We ran PBE+D3(BJ) on trigonal ZrWSSe3 in P3m1 (remark: doubtful) and found that its density of states within about 0.2 eV of the Fermi level is 0.185 states/eV per atom. When rhombohedral Mn2NiAuSb2 in R3m (under 4 GPa pressure) is calculated with DFT (PBEsol), the density of states within about 0.2 eV of the Fermi level is 0.320 states/eV per atom, the spin polarisation near the Fermi level is 10.21 % and the largest spin moment on one atom is 3.800 μB. When monoclinic Ta2Ru2IrCo3 in C2/m (ε_biax = -1.5% in the (001) plane) is calculated with DFT (PBE), the density of states within about 0.2 eV of the Fermi level is 0.930 states/eV per atom. When cubic PtSi in P213 is calculated with MS2, the density of states within about 0.2 eV of the Fermi level is 0.222 states/eV per atom. We ran DFT (PBEsol) on PdCu2 in P-3m1 (remark: doubtful) and found that its density of states within about 0.2 eV of the Fermi level is 0.411 states/eV per atom. When monoclinic ordered PtS0.5Se1.5 in Cm (ε_biax = +0.8% in the (100) plane) is calculated with TPSS, the density of states within about 0.2 eV of the Fermi level is 0.186 states/eV per atom. When hexagonal NiAg in P-6m2 is calculated with DFT (PBEsol) (remark: doubtful), the density of states within about 0.2 eV of the Fermi level is 0.994 states/eV per atom and the spin polarisation near the Fermi level is -47.92 %. When trigonal AlB3N2P2 in P3m1 (under 1.5 GPa pressure) is calculated with GFN1-xTB (tight binding), the density of states within about 0.2 eV of the Fermi level is 0.109 states/eV per atom. When monoclinic RuPdGe2 in P21 is calculated with revPBE (remark: doubtful), the density of states within about 0.2 eV of the Fermi level is 0.189 states/eV per atom. When tetragonal TeMoO6 in P4/mmm (under 1.5 GPa pressure) is calculated with DFT (PBEsol) (remark: doubtful: the average over energy may be far from the value at the Fermi level itself, and can even change the other way), the density of states within about 0.2 eV of the Fermi level is 0.126 states/eV per atom. When orthorhombic CoNiSi2 in Pmc21 (ε_biax = +3% in the (010) plane) is calculated with DFT (PBEsol), the density of states within about 0.2 eV of the Fermi level is 0.373 states/eV per atom. When monoclinic PtNi3Si4 in Pm is calculated with revPBE, the density of states within about 0.2 eV of the Fermi level is 0.301 states/eV per atom. When hexagonal Na6SiSe in P-6m2 is calculated with DFT (LDA), the density of states within about 0.2 eV of the Fermi level is 0.266 states/eV per atom. We ran DFT (PBE) on rhombohedral Pt3SSe5 in R3 (ε_biax = +1.5% in the (0001) plane) (remark: doubtful) and found that its density of states within about 0.2 eV of the Fermi level is 0.197 states/eV per atom. We ran DFT (LDA) on PtPdSi in Amm2 and found that its density of states within about 0.2 eV of the Fermi level is 0.213 states/eV per atom. When PtGeSb2TeSe4 in Cm is calculated with DFT (PBEsol), the density of states within about 0.2 eV of the Fermi level is 0.452 states/eV per atom. When Lu6GaAlC2 in P4/mmm is calculated with PW91 (remark: doubtful), the density of states within about 0.2 eV of the Fermi level is 0.167 states/eV per atom. When tetragonal CaGdCuO4 in I4mm is calculated with DFT (PBEsol), the density of states within about 0.2 eV of the Fermi level is 0.259 states/eV per atom, the spin polarisation near the Fermi level is -0.32 % and the largest spin moment on one atom is 6.777 μB. When orthorhombic Hf2WN3 in Immm (under 12 GPa pressure) is calculated with vdW-DF-cx, the density of states within about 0.2 eV of the Fermi level is 0.319 states/eV per atom. When monoclinic ordered W0.5Mo0.5Si2 in C2/m (ε_biax = +1.5% in the (001) plane) is calculated with DFT (PBE), the density of states within about 0.2 eV of the Fermi level is 0.106 states/eV per atom, the energy relative to the unstrained cell is 9.137 meV/atom and the mean in-plane stress, positive in tension is 7.022 GPa. When cubic CdAu3 in Pm-3m is calculated with DFT (LDA) (remark: doubtful), the density of states within about 0.2 eV of the Fermi level is 0.307 states/eV per atom and the mean Fermi velocity is 10.93 10⁵ m/s. We ran AM05 on cubic TaMo3C4 in Pm-3m (at the lattice parameters of TaV3C4) (remark: doubtful) and found that its density of states within about 0.2 eV of the Fermi level is 0.496 states/eV per atom. When alpha-Sn in Fd-3m is calculated with rVV10, the density of states within about 0.2 eV of the Fermi level is 0.117 states/eV per atom, the shear modulus (Hill average) is 18.39 GPa, the Young's modulus (Hill average) is 47.01 GPa, the elastic constant C11 is 51.91 GPa, the elastic constant C12 is 27.02 GPa and the elastic constant C44 is 23.90 GPa. Experimentally, it has a C11 of 69 GPa (semiconducting form), a C12 of 29.3 GPa (semiconducting form) and a C44 of 36.2 GPa (gray tin). Experimentally, Sn (I41/amd) has a Young's modulus of 55 GPa (298 K). Experimentally, Sn (β, I41/amd) has a shear modulus of 18 GPa. When orthorhombic Fe2PtCo in Pmmm (at the lattice parameters of Fe2PtPd) is calculated with r²SCAN+rVV10, the density of states within about 0.2 eV of the Fermi level is 0.851 states/eV per atom, the mean Fermi velocity is 3.324 10⁵ m/s, the spin polarisation near the Fermi level is -70.48 % and the largest spin moment on one atom is 3.132 μB. When tetragonal Zr2AgCuSi4 in P-4m2 (under uniaxial strain of +0.5% in the [110] direction) is calculated with DFT (PBEsol), the density of states within about 0.2 eV of the Fermi level is 0.399 states/eV per atom, the energy relative to the unstrained cell is 0.313 meV/atom and the uniaxial stress, positive in tension is 1.216 GPa. When hexagonal MoVS2Se2 in P-6m2 is calculated with DFT (LDA), the density of states within about 0.2 eV of the Fermi level is 0.569 states/eV per atom, the largest spin moment on one atom is 0.000 μB and the spin polarisation near the Fermi level is -29.19 %. We ran RPBE on hexagonal ordered Co2Si0.5Ge0.5 in P-6m2 and found that its density of states within about 0.2 eV of the Fermi level is 1.039 states/eV per atom. When Sr2CrReO6 in Fm-3m (+2.4% biaxial strain in the (110) plane) is calculated with r²SCAN+rVV10 (remark: doubtful), the density of states within about 0.2 eV of the Fermi level is 0.558 states/eV per atom. When rhombohedral Ta2SiS2 in R-3m is calculated with DFT (PBE), the density of states within about 0.2 eV of the Fermi level is 0.336 states/eV per atom. When monoclinic Ti4MoN5 in C2/m (ε_biax = -3% in the (001) plane) is calculated with SCAN, the density of states within about 0.2 eV of the Fermi level is 0.336 states/eV per atom. When tetragonal CoPtMnNi in P4mm is calculated with WC, the density of states within about 0.2 eV of the Fermi level is 1.449 states/eV per atom, the mean Fermi velocity is 1.969 10⁵ m/s, the spin polarisation near the Fermi level is 0.15 % and the largest spin moment on one atom is 2.753 μB. We ran DFT (PBEsol) on NbMo in Pm-3m and found that its density of states within about 0.2 eV of the Fermi level is 0.579 states/eV per atom, its mean Fermi velocity is 8.540 10⁵ m/s and its energy relative to the Cmm2 structure is -59.18 meV/atom.